Compound; Symmetry; System; Theory; Remark; Result
non-crystalline In-Zn oxide of metal composition In:Zn = 2:1; -; Zn atom (bonded to 4 O at 1.87 to 2.06 Å), defect-free, quenched sample 6; r2SCAN; "such values missed their lab check; a learned potential made the glass"; "⁶⁷Zn quadrupole coupling constant (C_Q) 22.8 MHz; ηQ 0.80"
H loss from cyclo[CH2CH2CH2CH2CH2CH2CH2CH]* to the surface, giving cyclo[CH2CH2CH2CH2CH2CH2CHCH]* + H*, on Rh(100); -; -; rev-vdW-DF2; -; "C-H bond length in the transition state (breaking bond) 1.43 Å; abs(ν_imag) at the TS, rigid slab 426 cm-1; Q_ads^TS (Bader, net) 0.01 e; zero-point energy contribution to the forward activation barrier -0.07 eV"
lone Ge ad-atom on Pt(111); -; -; r2SCAN+rVV10; the program warned about an electronic state; "minimum adatom–Pt distance at the TS of the lowest-barrier hop 2.37 Å; elevation above the unadsorbed surface's outermost atom at the activated state of the easiest hop 1.90 Å; q_Bader at the saddle point of the easiest hop 0.68 e; magnitude of the adatom's Hirshfeld magnetic moment (spin only) at the easiest hop's transition state 0.00 Bohr magnetons"
Si(110) surface covered with SiO2; -; Si dangling bond (backed by three Si, a centre of the Pb family) near the interface, 0.9 Å into the Si from interface 1, total charge 0, reaction: Si• + HF → Si-F + H; r2SCAN; "one path at one site in one model; not checked against measurements"; asymptotic reaction energy (separated reactants to separated products) 0.25 eV
W_4 on hydroxylated monoclinic HfO2(-111), terminal OH density 2.3 nm⁻², bridging OH density 2.3 nm⁻²; -; lowest form found, unreacted with the surface; rev-vdW-DF2; "the same calculation in r2SCAN+rVV10 missed its lab check; rests on an intact structure that is metastable against reacting with the surface"; "cluster binding energy per atom vs. separated adatoms on the surface (positive = bound) 2.74 eV; E_(N−1) + E1 − EN (adsorbed clusters and isolated adatom) 4.15 eV; ΔE per atom relative to bulk metal 3.30 eV; cohesive energy per atom of the adsorbed cluster, including its bonding to the surface, vs. free atoms (positive = bound) 5.43 eV; ΔE of fission into supported clusters of size 2 and 2 5.05 eV"
pristine (110) facet of Ta; -; ordered monolayer of the sulfonic acid C8H18O3S (R-SO3H → RSO3* + ½ H2, R = octyl), 4.35 molecules per nm², 1 per cell; r2SCAN+rVV10 on rev-vdW-DF2 geometries; "this kind of calculation missed its lab check; such changes were mostly too negative"; Φ_coated − Φ_uncoated -3.71 eV
dissociation of adsorbed H2 into 2 H adatoms on Ir(211) at a Cp coverage of 2.2 nm⁻²; -; 1.82 nm² cell; harmonic transition-state theory on optB88-vdW//rev-vdW-DF2; "the same calculation in rev-vdW-DF2 missed its lab check on clean surfaces' barriers; it may split as it lands; the saddle is mainly another motion than the bond's breaking"; "log10 kf(200 °C) in s⁻¹ 11.0; log10 kf(300 °C) in s⁻¹ 11.2; log10 kf(400 °C) in s⁻¹ 11.3"
Mn_Cu at the θ-CuAl2(001) (Al-terminated)/bilayer-graphene coincidence interface; -; one solute atom per 1.08 nm², matched at 3:20 surface cells, rotated by 15°, graphene strained by 3.5% and -0.4%; r2SCAN+rVV10; "the same calculation in r2SCAN missed its lab check; an idealized interface, with no sites tried inside the graphene"; "free-surface minus interface segregation energy per solute atom (Rice-Wang, negative = embrittling), with the solute on the CuAl2 fracture surface -0.03 eV; areal change in work of separation caused by the solute (negative if embrittling), solute on the CuAl2 fracture surface 0.00 J m-2"
Sn; I4_1/amd; white-tin-type structure, in tension along [110], other stresses relaxed; PBEsol; -; "true axial stress σt under 11.2% tensile strain 4.01 GPa; true axial stress σt under 12.5% tensile strain 3.78 GPa"
zinc-blende CdTe; F-43m; complex of a Te vacancy and a H interstitial defect, charge -1, C2v symmetry, local vibrational mode: the 2nd highest of 3, a bend or wag of H across its bonds to Cd and Cd; r2SCAN; the cell may be too small; "KE(defect H)/KE(mode) 0.99; tilt of the defect H atom's oscillation direction away from ⟨100⟩ 0 deg"
Ta4N5; I4/m; Na atom occupying a Ta lattice site, rich limits set by the pure elements or spontaneous vacancies, ignoring other compounds; r2SCAN; not checked against measurements; "solution energy of Na under Ta-rich conditions, relative to bulk Na 1.46 eV; solution energy of Na under N-rich conditions, relative to bulk Na -0.50 eV"
a P vacancy near the interface of pseudomorphic In0.5Ga0.5As on InP(001); -; 8.2 Å into the InP from interface 1, at a site bonded to 4 In; TASK; "one site in one model; shallow levels aren't counted"; "charge state with minimum formation energy at the In0.5Ga0.5As VBM 1 e; q (EF at In0.5Ga0.5As CBM) -1 e"
monoclinic ZrO2; P2_1/c; complex of a Ca atom occupying a Zr lattice site and a N atom occupying an O lattice site, charge +3, on the O site with 3 Zr at 2.05 to 2.16 Å; r2SCAN; such values missed their lab check; "ΔEB(O 1s) w.r.t. perfect bulk (initial-state approx., 1 atom, 1.3 Å from defect center) 4.94 eV; ΔEB(O 1s) w.r.t. perfect bulk (initial-state approx., 1 atom, 2.0 Å from defect center) 0.31 eV; ΔEB(O 1s) w.r.t. perfect bulk (initial-state approx., 1 atom, 2.5 Å from defect center) 0.20 eV; ΔEB(O 1s) w.r.t. perfect bulk (initial-state approx., 1 atom, 2.9 Å from defect center) 4.45 eV; ΔEB(O 1s) w.r.t. perfect bulk (initial-state approx., 1 atom, 3.0 Å from defect center) 0.34 eV; ΔEB(O 1s) w.r.t. perfect bulk (initial-state approx., 1 atom, 3.2 Å from defect center) 0.14 eV"
zircon (ZrSiO4); -; complex of a La atom occupying a Zr lattice site and a P atom occupying a Si lattice site, in its lowest form at each charge; HSEsol; not checked against measurements; "relaxation volume at charge +1, Fermi level at the top of the valence band 15.8 Å³; Ω_rel for q = +1 with EF at the conduction-band minimum 19.8 Å³"
CH3NCH2 adsorbed on the Si-terminated NbSi2(10-12) surface pre-covered by 5.9 N nm⁻²; -; 1.53 nm² cell; optB88-vdW//rev-vdW-DF2; "the same calculation in rev-vdW-DF2 missed its lab check on clean surfaces; the surface itself rearranges; the layer rearranges into a lower form than its reference"; "surface binding energy of the adsorbate, Eb (negative if bound) -2.09 eV; change in adsorption energy relative to the clean surface (positive = weaker binding) -0.25 eV"
reactant complex (RC) of the gas-phase OAT reaction Ru(CH2CHCHCH2)(CO)2 + N2O → RuO(CH2CHCHCH2)(CO)2 + N2; -; singlet; ωB97X-D3(BJ); -; "nitrogen–oxygen distance for the bond that the reaction cleaves 1.19 Å; Mayer bond order (MBO) of the N–O bond cleaved during the reaction 1.48; Ru-O bond distance (bond that forms during the reaction) 2.43 Å; Ru-O Mayer bond order (bond formed by the reaction) 0.14"
reaction MoH2Cp2* → MoHCp2* + H* on Mo(110) precovered with 11.4 H per nm²; -; 1.75 nm² cell; harmonic transition-state theory on RPBE//rev-vdW-DF2; "an adsorbate's ring lies on the surface, and has nearly left its metal; an adsorbed state may be short-lived; may be too fast, as any rise to the separated fragments isn't counted"; "log10 kf(200 °C) in s⁻¹ 11.9; log10 kf(300 °C) in s⁻¹ 12.2; log10 kf(400 °C) in s⁻¹ 12.3"
zinc-blende InP; F-43m; complex of a B atom occupying an In lattice site and a H interstitial defect, charge +1, C3v symmetry, local vibrational mode: the 5th highest of 10, mostly of atoms other than the defect's H and B; r2SCAN; -; harmonic vibrational frequency shift on substituting ¹⁰B for the defect's ¹¹B 0.3 cm-1
non-crystalline GeSe; -; reaction Ge-Se + H2O → Ge-OH + H-Se of one molecule with one Ge-Se bond, at one 2.52 Å bond picked for a low transition state, with the attacked Ge bonded to 3 Se, and the leaving Se to 2 Ge at an angle of 89° to the bond; r2SCAN+rVV10; "a learned potential made the glass; the attacked bond doesn't fully break; a higher saddle may lie on the way"; calculated supercell bandgap at the Γ point in the transition state 0.94 eV
polar tetragonal (P4mm) PbTiO3(001) slab between the (001) faces of two short-circuited copper electrodes; -; 16 cation planes thick, ending in TiO2 below and PbO above, fcc Cu strained to fit the film, abrupt single-domain model, polarized toward the top interface; PBEsol on r2SCAN+rVV10 geometries; "not checked against measurements; the electrode is strained by up to 8.7%; a band edge is near the Fermi level in r2SCAN+rVV10, so carriers may spill into the film"; electric field across the film thickness (negative when opposing the polarisation) -2.2 MV/cm
EtSH adsorbed on bare tetragonal W2N(001), of the β-Mo2N type; -; coverage 0.68 per nm², reacted: split into C2H5S (on W) and H (on W), 1 S-H bond opened; r2SCAN+rVV10; "this method missed its lab check; the surface is metastable, as it has a lower form; other products may be lower"; reactive adsorption energy from the gas (negative if exothermic) -3.20 eV
aqueous H2O2 etch step on an oxidized Ti nitride surface (cluster Ti(OH)3-NH2, Ti-N bond broken, O-O bond kept); -; 3 further explicit waters, etchant at 1 mol/L, a path on which the metal first binds the new group; r2SCAN-D4/SMD//B3LYP-D4; "this method missed its lab check; the metal has fewer neighbors than in many solids, so may react far more easily than its film; the metal may hold too few waters; ωB97M-V's barriers on metals are below measured ones"; "activation free energy at 25 °C (largest rise from the reactants or any earlier minimum) 40.8 kJ/mol; per-bond log10 TST rate (rate in s⁻¹) for 1 M etchant at T = 25 °C 5.7"
wurtzite AlN; P6_3mc; Os atom occupying an Al lattice site, charge +3, spin 1, about C3v symmetry, nucleus: Os with 4 N at 1.86 to 1.90 Å, part of the defect and with the most spin; HSE06; "transition-metal guests' couplings missed their lab check; much of the isotropic part may be the PAW potential's error; the PAW potential made test molecules' isotropic parts too large; the orbital term is left out, and may be large; the isotropic part lacks core polarization; in a test radical the isotropic part was over 25% off the all-electron value"; "smallest-magnitude principal value of the ¹⁸⁹Os hyperfine tensor -214 MHz; ¹⁸⁹Os A-tensor principal component (middle by magnitude) -259 MHz; principal ¹⁸⁹Os hyperfine coupling constant of largest magnitude -259 MHz"
CoH(PF3)4(ad) → Co(PF3)4(ad) + H(ad) on Co/Si-terminated CoSi(100) precovered with 12.8 × 10¹⁴ Si atoms/cm²; -; 1.56 nm² cell; RPBE//rev-vdW-DF2; this method puts whole depositions too far uphill; energy of reaction with all species adsorbed separately -0.75 eV